Calculated properties

## Sn3S4TeSe (P3m1, no. 156)
MACE-MPA-0 (machine-learned potential) results
remark: doubtful: it includes the strain energy of another functional's geometry
energy of mixing from Sn3S4Se2 and Sn3S4Te2 in the P3m1 structure: -1.205 meV/atom